hydrogenated amorphous carbon (a-C:H) with 36% H (modelled as C96H54), reaction C-C + HBr → C-Br + H-C of one molecule with one C-C bond, at one 1.58 Å bond picked as typical, with the attacked C bonded to 2 H and 2 C, and the leaving C to 1 H and 3 C at angles of 101°, 106° and 113° to the bond / PBE0-D3(BJ) on r2SCAN+rVV10 geometries (remark: not checked against measurements; the glass is a bond-switching model) / ΔE(free molecule + empty glass → pre-reaction complex): 0.67 eV